Simulation summary

Q: What does vdW-DF-cx give for TaInCa2O6 in P4/mmm, #123?
A: The volume is 13.4 Å³ per atom.

Task: estimate the DFT (PBEsol) result for LaH2F in P6/mmm, #191 (remark: without LO-TO splitting).
Answer: highest zone-center phonon 1122 cm⁻¹

Task: estimate the Stillinger-Weber (force field) result for ordered HgS0.5Se0.5 in P3m1, #156.
Answer: volume 26.6 Å³ per atom

Q: What does DFT-LDA give for YScInN3 in P3m1 (+1.2% shear strain between [11-20] and [0001]) (remark: doubtful)?
A: The hole mass (harmonic mean over directions) is 0.517 m_e.

Task: estimate the DFT (PBEsol) result for cadmium metastannate in R32, #155.
Answer: formation energy -1.48 eV per atom

Q: What does SevenNet-0 (machine-learned potential) give for Al2K2SO3 in R-3m, #166 (remark: without LO-TO splitting)?
A: The highest zone-center phonon is 971 cm⁻¹.

Task: estimate the SevenNet-0 (machine-learned potential) result for V4TiSi3 in I4/mcm, #140 ((001) biaxial strain, ε = -3%).
Answer: volume 13.0 Å³ per atom

Task: estimate the DFT (PBEsol) result for AuMg5 in R32, #155.
Answer: lattice constant a 5.298 Å, lattice constant c 14.64 Å, density 4.457 g/cm³ and mean distance to the nearest neighbour 3.002 Å